DFT results

* Sn2NiF6, platinum-for-nickel substitution in a sheet, 1 out of 4: DFT-PBEsol total magnetization of the cell 8 Bohr magnetons, maximum local spin moment 1.661 Bohr magnetons
* CuSiO3 [Pmma], Ge substituting for Cu, 1 in 6: rVV10 (remark: not the ground state; doubtful: the cell isn't fully relaxed) total magnetization of the cell 5 Bohr magnetons, maximum local spin moment 0.674 Bohr magnetons
* cubic ZnSe, zirconium-for-zinc substitution, 1 out of 16: DFT (LDA) total magnetization of the cell 1.909 Bohr magnetons, maximum local spin moment 0.898 Bohr magnetons
* InNbO4 [P2/c], Lu substituting for Nb, 12.5% Lu: DFT-r2SCAN total magnetization of the cell 2 Bohr magnetons, maximum local spin moment 0.672 Bohr magnetons
* YHBrI [P-6m2, No. 187], neutral iodine vacancy, 32 atoms per supercell: r2SCAN+D3(BJ) total magnetization of the cell 1.002 Bohr magnetons, maximum local spin moment 0.144 Bohr magnetons
* wurtzite InN [P63mc, No. 186], manganese-for-indium substitution, doped with 4.17% manganese: DFT-PBEsol (remark: doubtful: the moment doesn't fit the electron count, so bands are partly filled on this k-mesh) total magnetization of the cell 3.75 Bohr magnetons, maximum local spin moment 2.868 Bohr magnetons
* perovskite CsCaH3 [Pm-3m], neutral H vacancy, 40-atom cell: DFT-PBEsol total magnetization of the cell 1 Bohr magnetons, maximum local spin moment 0.032 Bohr magnetons
* Cr2Se3 [P-31c, No. 163], nickel-for-chromium substitution (site 2 of 3), 1 out of 16: DFT-HSE06 (remark: doubtful) total magnetization of the cell 42.25 Bohr magnetons, maximum local spin moment 3.162 Bohr magnetons
* rhombohedral BaBiO3 [R-3], Mn substituting for Bi (site 2 of 2), 1 in 6: DFT-HSE06 (remark: doubtful: the moment doesn't fit the electron count, so bands are partly filled on this k-mesh) total magnetization of the cell 3.5 Bohr magnetons, maximum local spin moment 3.158 Bohr magnetons
* W3MoSeTe7 [P3m1, No. 156], neutral tungsten vacancy (site 2 of 3), 36 atoms per supercell: DSH (remark: doubtful: the moment doesn't fit the electron count, so bands are partly filled on this k-mesh) total magnetization of the cell 2.5 Bohr magnetons, maximum local spin moment 0.270 Bohr magnetons
* SrCaNI [P63mc, No. 186], neutral calcium vacancy, 32 atoms per supercell: MGGAC total magnetization of the cell 1.983 Bohr magnetons, maximum local spin moment 0.454 Bohr magnetons
* Cd6STe5 [C222, No. 21], antimony-for-tellurium substitution (site 1 of 3), 1 out of 20: MS1 (remark: doubtful: the moment doesn't fit the electron count, so bands are partly filled on this k-mesh) total magnetization of the cell 0.758 Bohr magnetons, maximum local spin moment 0.142 Bohr magnetons
* Cd3S2Te [P63mc], neutral Cd-on-Te antisite, 48-atom cell: DFT (LDA) (remark: doubtful) total magnetization of the cell 0.000 Bohr magnetons
* Cs3CdCl5 [I4/mcm, No. 140], neutral native cesium interstitial, 36 atoms per supercell: DFT-PBEsol total magnetization of the cell 1 Bohr magnetons, maximum local spin moment 0.267 Bohr magnetons
* Sr3AlO4F [I4/mcm, No. 140], lanthanum-for-strontium substitution (10-fold site), 1 out of 12: DFT-HSE06 (remark: doubtful) total magnetization of the cell 0.500 Bohr magnetons, maximum local spin moment 0.186 Bohr magnetons
* ScVO4 [C2/c, No. 15], germanium-for-vanadium substitution, 1 out of 4: DFT-PBEsol (remark: doubtful: the moment doesn't fit the electron count, so bands are partly filled on this k-mesh) total magnetization of the cell 0.852 Bohr magnetons, maximum local spin moment 0.094 Bohr magnetons
* BaZrSiO5 [C2/c], neutral Ba-on-Zr antisite, 32-atom cell: DFT-r2SCAN total magnetization of the cell 2 Bohr magnetons, maximum local spin moment 0.561 Bohr magnetons
* Li4WO5 [P-1, No. 2], cobalt-for-lithium substitution (site 2 of 5), 1 out of 16: DFT-r2SCAN total magnetization of the cell 2 Bohr magnetons, maximum local spin moment 2.104 Bohr magnetons
* Cu3GaAl2Se6 [C2, No. 5], cobalt-for-aluminum substitution (site 1 of 3), 1 out of 8: DFT-r2SCAN total magnetization of the cell 2.004 Bohr magnetons, maximum local spin moment 2.237 Bohr magnetons
* Li4Ca3Si2N6 [C2/m], neutral Ca vacancy (12-fold site), 30-atom cell: DFT-PBEsol (remark: doubtful: the moment doesn't fit the electron count, so bands are partly filled on this k-mesh) total magnetization of the cell 0.514 Bohr magnetons, maximum local spin moment 0.054 Bohr magnetons
* KAuI4O12 [P1, No. 1], tin-for-iodine substitution (site 3 of 4), doped with 8.33% tin: DFT-r2SCAN total magnetization of the cell 1 Bohr magnetons, maximum local spin moment 0.325 Bohr magnetons
* Sr3CaF8 [I4/mmm, No. 139], sodium-for-calcium substitution, 1 out of 4: r2SCAN+D4 total magnetization of the cell 1 Bohr magnetons, maximum local spin moment 0.088 Bohr magnetons
* Ag3Ga2AlSe6 [I-4, No. 82], mercury-for-gallium substitution (site 2 of 3), 1 out of 4: r2SCAN+D4 (remark: doubtful) total magnetization of the cell 0.000 Bohr magnetons, maximum local spin moment 0.000 Bohr magnetons
* BaZnP2O7 [P-1, No. 2], gallium-for-zinc substitution, 1 out of 4: WC total magnetization of the cell 1 Bohr magnetons, maximum local spin moment 0.513 Bohr magnetons
* Cu3TaS3Te [R3m, No. 160], cobalt-for-copper substitution, 1 out of 12: r2SCAN+rVV10 total magnetization of the cell 2 Bohr magnetons, maximum local spin moment 1.826 Bohr magnetons
* stannite Cu2CdSiTe4 [I-42m, No. 121], selenium-for-copper substitution, 1 out of 8: r2SCAN+D4 total magnetization of the cell 1 Bohr magnetons, maximum local spin moment 0.270 Bohr magnetons
* CaMnF5 [C2/c, No. 15], bismuth-for-calcium substitution, 1 out of 4: TASK (remark: not the ground state) total magnetization of the cell 17 Bohr magnetons, maximum local spin moment 4.122 Bohr magnetons
* RbAgO2 [Pmmm], neutral Ag interstitial, 32-atom cell: PBEsol+D3(BJ) (remark: doubtful: the moment doesn't fit the electron count, so bands are partly filled on this k-mesh) total magnetization of the cell 0.852 Bohr magnetons, maximum local spin moment 0.071 Bohr magnetons
* willemite (Zn2SiO4), antimony-for-zinc substitution (site 2 of 2), 1 out of 12: DFT (LDA) total magnetization of the cell 0.993 Bohr magnetons
* MgGeNb2O8 [Cm, No. 8], molybdenum-for-niobium substitution (site 2 of 2), 1 out of 8: LDA+U total magnetization of the cell 1 Bohr magnetons, maximum local spin moment 0.700 Bohr magnetons
* Ti3CoPd2 [P4/mmm, No. 123], neutral palladium vacancy, 24 atoms per supercell: DFT-PBEsol (remark: doubtful) total magnetization of the cell 2.183 Bohr magnetons
* CuInCr4Se8 [I-4m2, No. 119], bismuth-for-selenium substitution (next to 3 Cr and 1 Cu), 1 out of 16: DFT-HSE06 total magnetization of the cell 22.91 Bohr magnetons, maximum local spin moment 3.120 Bohr magnetons